DFT results

WMoS4 (Amm2) by optB88-vdW -> V/N 18.5 A^3/atom
GeAlGaO4 (Cc) by AK13 -> calculated VBM–CBM gap 5.23 eV